Q: What does rev-vdW-DF2 give for SiH/δ-Ni2Si(100) (Ni-terminated, axes b < a < c)?
A: The net adsorbate charge (Bader partitioning of the electron density) is 0.31 e, the Δφ on adsorption at 1.05 nm² per adsorbate is -0.05 eV and the top harmonic vibrational frequency of the adsorbed species is 2124 1/cm.

Q: What does harmonic transition-state theory on r2SCAN+rVV10//rev-vdW-DF2 give for SiH3(ads) → SiH2(ads) + H(ads) on NiSi(010) (Ni/Si termination, b < a < c) (remark: the same calculation in rev-vdW-DF2 missed its lab check on barriers; a pose with a barely broken bond is lower)?
A: The log10 k_fwd (s⁻¹) at 200 °C is 9.1, the log10 k_fwd (s⁻¹) at 300 °C is 9.7 and the log10 k_fwd (s⁻¹) at 400 °C is 10.1.

Q: What does HSE06 on r2SCAN geometries give for a Zn atom (neighbours O at 1.93, 2.01, 2.09 and 2.17 Å; nearest metal Zn at 2.92 Å; 2.03 Å from the defect) at an O vacancy (charge +2; the missing O was bonded to 1 In, 1 Ga and 2 Zn; nearest metals Zn at 2.0 Å, Zn at 2.3 Å, In at 2.6 Å, Ga at 2.9 Å and Ga at 3.2 Å) in a-InGaZnO (In:Ga:Zn = 5:1:3) (remark: such values missed their lab check; a learned potential made the glass; includes a lasting rearrangement of the glass)?
A: The ⁶⁷Zn quadrupole coupling C_Q (eQV_zz/h) is 48.4 MHz and the EFG asymmetry parameter η is 0.49.

Task: estimate the HSE06 on r2SCAN geometries result for Al_i in amorphous HfO2 (lowest-energy site per supercell, averaged over supercells) (remark: not checked against measurements; a learned potential made the glass; charge or spin leaves the guest in some cells; a charge between them is left out, as it didn't stay on the guest).
Answer: ε(+/3+) − E_v 4.16 eV

Task: estimate the ωB97M-V//r2SCAN+rVV10 result for the reaction O-MoCl2(OH)2* + H2O → O-MoCl(OH)3* + HCl (co-reactant's ligand exchange; following O-H* + MoCl5 → O-MoCl4* + HCl and then O-MoCl4* + H2O → O-MoCl3(OH)* + HCl and then O-MoCl3(OH)* + H2O → O-MoCl2(OH)2* + HCl; the grafted Mo is bonded to one O of the surface) on α-cristobalite SiO2(101) with single silanols (one OH per surface Si) at 4.9 per nm² (periodic surface cell, 1.63 nm²) (remark: not checked against measurements; other bonds change too).
Answer: E_rxn (separated products vs. separated reactants) 0.19 eV, reaction energy ΔE, separated reactants → adsorbed products (before desorption) -0.11 eV and energy cost of desorbing the gaseous product from the surface 0.31 eV

Q: What does r2SCAN meta-GGA give for an O atom (bonded to 2 Ga and 1 Zn; 3.84 Å from the defect) at interstitial H (charge -1; as a hydroxyl; nearest metals Zn at 2.3 Å, Zn at 2.5 Å, Zn at 2.6 Å, In at 2.7 Å and Ga at 3.3 Å) in amorphous InGaZnO4 (remark: such values missed their lab check; a learned potential made the glass; it may ionize in a larger cell; metals trap two of the electrons, and in HSE06 such forms are almost never as stable as charge +1)?
A: The ¹⁷O NMR quadrupolar coupling parameter C_Q is 5.64 MHz and the EFG asymmetry parameter η is 0.46.

Task: estimate the r2SCAN with semicore states result for a Ga atom (bonded to 4 O at 1.82 to 1.91 Å) (the higher in coupling of 2 such) in Ga2O3 in the amorphous state (defect-free quenched configuration #2) (remark: such values missed their lab check; a learned potential made the glass).
Answer: ⁷¹Ga NMR quadrupolar coupling parameter C_Q 24.2 MHz

Task: estimate the RPBE//r2SCAN+rVV10 result for the ligand transfer F* + SiCl4 → Cl* + SiFCl3, which hands Cl to a top Sn atom (originally bonded to 6 F) on (001) facet of SnF4 (1.65 nm^2 surface supercell) (remark: not checked against measurements).
Answer: adsorption energy E_ads prior to reaction, with negative values for exothermic adsorption 0.42 eV, reaction energy at infinite separation of both reactants and products -0.67 eV, reaction energy before product desorption, relative to the separated reactants -0.38 eV and desorption energy of the gaseous reaction product -0.29 eV

Task: estimate the r2SCAN meta-GGA result for a metal with a share of the trapped electrons at interstitial H (charge -1; with two electrons trapped on metals) in a-InGaZnO (In:Ga:Zn = 2:1:2) (remark: such values missed their lab check; a learned potential made the glass; some sites may ionize in a larger cell; most sites include a lasting rearrangement of the glass; most sites are probably less stable than at charge +1).
Answer: site-averaged magnitude of the ⁶⁷Zn NMR quadrupolar coupling C_Q (9 such Zn sites) 20.8 MHz, unsigned ⁶⁷Zn QCC (C_Q), min. over 9 Zn sites 11.4 MHz, largest absolute ⁶⁷Zn quadrupole coupling constant C_Q among 9 sites occupied by Zn 31.6 MHz and 1σ width of the distribution of zinc-67 quadrupolar coupling (C_Q) magnitudes over 9 Zn sites 7.0 MHz

Q: What does r2SCAN meta-GGA give for monoclinic P21/c HfO2 co-doped with Gd (3.12%) and Nb (3.12%) on the cation sublattice (stress-free, Hf30GdNbO64 SQS supercell, one configuration) (remark: not checked against measurements; 4f levels left out)?
A: The calculated VBM–CBM gap (counting any defect levels) is 3.40 eV.

Task: estimate the rev-vdW-DF2//r2SCAN+rVV10 result for the etch step (*N)2SiF2 + HF(g) + iPrOH(g) → (*N)SiF3 + *NH + CH3(CH(CH3)(OH))(g) (HF breaking the Si-N back bond, with iPrOH as the proton's relay; once the site has reacted with 1 HF; the site also has a dative bond to *NH2) on β-Si3N4(0001) with 6.0 NH2 and 6.0 NH per nm² (1.50 nm² cell) (remark: not checked against measurements; other bonds change too).
Answer: energy of reaction for the most favourable site examined, with reactants and products at infinite separation -1.27 eV

Q: What does rev-vdW-DF2 give for Br atom adsorbed on Mo(110) at a Si precoverage of 14.3 nm⁻² (cell cross-section 1.12 nm^2) (remark: this method missed its lab check on clean surfaces)?
A: The adsorption energy (negative values indicate binding) is -2.82 eV and the shift in adsorption energy vs. the clean surface (positive if weaker) is 1.24 eV.

Q: What does ωB97M-V//ωB97X-D3(BJ) give for gaseous CuCl(C2H4) (name: chloro(ethylene)copper) (remark: not checked against measurements)?
A: The vertical ionisation energy (VIE) is 9.51 eV, the vertical electron affinity is 0.12 eV, the electron affinity (adiabatic) is 0.49 eV and the E(neutral) − E(anion) at the anion's equilibrium geometry is 1.31 eV.

Task: estimate the optB88-vdW on rev-vdW-DF2 geometries result for an ordered monolayer of the phosphonic acid C8H19O3P (R-PO(OH)2 → RPO3H* + ½ H2, R = octyl) on clean Cu(100) (surface density 3.94 molecules per nm², 1 in each cell) (remark: not checked against measurements).
Answer: ΔE_rxn per molecule (vs uncoated surface + gas, negative if favourable) -2.58 eV

Q: What does rev-vdW-DF2 give for the reaction Ru(EtCp)* + O* → Ru* + cyclo[C(CH2CH3)(O)CHCHCHCH]* on Ru(0001) (remark: this method puts whole depositions too far uphill)?
A: The reaction energy for separately adsorbed reactants and products is 1.47 eV.

Task: estimate the PBE0-D3(BJ)//ωB97X-D3(BJ) result for the gas-phase dissociative electron attachment e⁻ + GaCl2(OiPr) → GaCl(OiPr)⁻ + Cl (remark: not checked against measurements).
Answer: 0 K thermochemical threshold energy 1.53 eV

Q: What does B2GP-PLYP-D3(BJ)//ωB97X-D3(BJ) give for the gas-phase dissociation Zr(iPr)(OMe)3 → Zr(iPr)(OMe)2 + OCH3 (remark: not checked against measurements)?
A: The bond dissociation energy D_0 is 5.17 eV.

Task: estimate the r2SCAN molecular dynamics result for one impact of a neutral 25 eV Ar atom on fluorinated monoclinic HfO2(-111), with 18.3 F per nm² (incident along the normal, on a line that passes 1.14 Å from F 1.0 Å above the top and 1.30 Å from Hf 0.5 Å below the top, slab at 0 K, depths below the host's highest atom, negative above it) (remark: one trajectory, not a mean).
Answer: kinetic energy of the target slab 1.2 fs into the simulation 0.00 eV, kinetic energy of the target slab 7.1 fs into the simulation 0.00 eV, kinetic energy of the target slab 13.1 fs into the simulation 0.04 eV, kinetic energy of the target slab 19.4 fs into the simulation 1.35 eV, kinetic energy of the target slab 20.7 fs into the simulation 2.22 eV and kinetic energy of the target slab 26.8 fs into the simulation 5.82 eV

Q: What does CCSD(T)//PBE0-D3(BJ) give for the gas-phase reaction SMe → S + Me (remark: not checked against measurements)?
A: The bond dissociation enthalpy at 298 K is 294.3 kJ mol⁻¹.

Task: estimate the ωB97M-V/SMD//B3LYP-D4 result for the second transition state in the aqueous oxidation of the Si-Si bond of SiH2-SiH2 in the ring SiH2(SiH2)3 (a cluster model of amorphous silicon) by peracetic acid (3 further explicit waters, etchant at 1 mol/L, multistep oxidation; at this point: Si-O forms, Si-Si breaks, O-O breaks and 2 H transfers).
Answer: Si-Si Wiberg bond order (bond to the leaving group) 0.77, intrinsic atomic orbital partial charge on the central silicon atom 0.14 e, leaving-silicon IAO charge 0.54 e and Si-O Wiberg bond order (forming bond) 0.12

Task: estimate the PBEsol ΔSCF on r2SCAN geometries result for the V_Al defect in α-alumina [R-3c] (charge -3, atom: Al with 6 O at 1.85 to 1.97 Å, 2.4 Å from the defect) (remark: such values missed their lab check, which had only other elements).
Answer: E_B(Al 2p) − E_B(Al 2p, perfect crystal) -1.60 eV

Q: What does r2SCAN molecular dynamics give for one impact of a neutral 50 eV Ar atom on clean W(110) (at normal incidence, aiming point 0.1 Å from the highest W atom, line of incidence 0.10 Å from surface W and 1.48 Å from W at a depth of 2.1 Å, substrate at 0 K, depths relative to the highest substrate atom, positive into the substrate) (remark: one trajectory, not a mean)?
A: The instantaneous separation r between the projectile and its nearest neighbour at 0.8 fs is 4.27 Å, the instantaneous separation r between the projectile and its nearest neighbour at 5 fs is 3.62 Å, the instantaneous separation r between the projectile and its nearest neighbour at 9.2 fs is 2.97 Å, the instantaneous separation r between the projectile and its nearest neighbour at 13.4 fs is 2.32 Å, the instantaneous separation r between the projectile and its nearest neighbour at 17.7 fs is 1.68 Å and the instantaneous separation r between the projectile and its nearest neighbour at 21.8 fs is 1.33 Å.

Q: What does ωB97M-V//ωB97X-D3(BJ) give for gas-phase dissociative attachment (e + WF3(NH2) → NH2⁻ + WF3) (remark: not checked against measurements; a ground state's spin is unsure)?
A: The 0 K thermochemical threshold energy is 3.14 eV.

Task: estimate the ωB97M-V/SMD//B3LYP-D4 with 12 explicit outer waters result for aqueous [CrO2F2(OH)]⁻ (trigonal bipyramidal, singlet).
Answer: total charge on the outer waters from IAO population analysis -0.12 e

Q: What does CCSD(T)//ωB97X-D3(BJ) give for gaseous CH2FCH=CH2 (name: 3-fluoropropene)?
A: The vertical ionisation energy (VIE) is 10.41 eV and the adiabatic ionisation energy is 10.06 eV.

Task: estimate the B2GP-PLYP-D3(BJ)//ωB97X-D3(BJ) result for the gas-phase dissociation GeCl3(OEt) → GeCl2(OEt) + Cl (remark: not checked against measurements).
Answer: bond dissociation energy D_0 3.87 eV

Task: estimate the HSE06 on r2SCAN geometries result for an H atom (nearest O at 0.977 and 2.46 Å; its O has Ga at 1.91 Å (which has 4 O), Zn at 1.99 Å (4 O), Zn at 2.46 Å (5 O)) at interstitial H (charge 0; as a hydroxyl; nearest metals Ga at 2.4 Å, Zn at 2.5 Å, Ga at 2.6 Å, Zn at 2.7 Å and Zn at 2.8 Å) in gallium zinc oxide (amorphous, 1 Ga per 2 Zn) (remark: not checked against measurements; a learned potential made the glass; this form is never the stable one in HSE06).
Answer: one-third of the trace of the ¹H hyperfine tensor -10.2 MHz, ¹H A-tensor principal value (smallest by absolute value) 3.7 MHz, intermediate-magnitude principal value of the ¹H hyperfine tensor -13.4 MHz and principal value of A(¹H) with the largest magnitude -21.0 MHz

Q: What does ωB97M-V//PBE0-D3(BJ) give for the gas-phase reaction Ti(OH)(OMe)3 → Ti(OH)(OMe)2 + OMe (remark: not checked against measurements; unsure, as CCSD(T) disagrees)?
A: The bond dissociation enthalpy at 298 K is 371.3 kJ mol⁻¹, the reaction free energy at 298 K and 1 bar is 319 kJ mol⁻¹, the reaction free energy at 500 K and 1 bar is 281 kJ mol⁻¹ and the reaction free energy at 700 K and 1 bar is 242 kJ mol⁻¹.

Task: estimate the detailed balance with unit sticking on optB88-vdW//rev-vdW-DF2 result for HMe-amd adsorbed on Ni(111) (HMe-amd: N,N'-dimethylacetamidine) (remark: the same calculation in rev-vdW-DF2 missed its lab check on binding energies).
Answer: common logarithm of the desorption rate coefficient k_des in s⁻¹ at 200 °C 3.0, common logarithm of the desorption rate coefficient k_des in s⁻¹ at 300 °C 5.9 and common logarithm of the desorption rate coefficient k_des in s⁻¹ at 400 °C 7.9

Task: estimate the LAK on r2SCAN geometries result for an O atom (bonded to 3 Ga; 2.69 Å from the defect) at an O vacancy holding one H (charge +1; as H on metal; the missing O was bonded to 2 Ga and 2 Zn; nearest metals Ga at 1.9 Å, Zn at 2.0 Å, Zn at 2.3 Å, Ga at 2.4 Å and Ga at 3.2 Å) in gallium zinc oxide (amorphous, 5 Ga per 1 Zn) (remark: such values missed their lab check; a learned potential made the glass).
Answer: ¹⁷O NMR quadrupolar coupling parameter C_Q 5.97 MHz

Task: estimate the B3LYP-D4/C-PCM result for the aqueous cleavage of the Ge-Si bond of GeH2(OH)-SiH3 (a cluster model of SiGe) by HF (3 further explicit waters, etchant at 1 mol/L, direct path with no adduct) (remark: this method missed its lab check; ωB97M-V's barriers for Ge and SiGe are far above those from measured etch rates).
Answer: ΔG(lower → upper point) at T = 25 °C using the barrier-determining pair from ωB97M-V 159.6 kJ mol⁻¹

Q: What does ωB97M-V//ωB97X-D3(BJ) give for the gas-phase dissociative ionization e⁻ + SbH2Ph → SbH2 + Ph⁺ + 2 e⁻ (remark: not checked against measurements)?
A: The 0 K thermochemical threshold energy is 10.88 eV.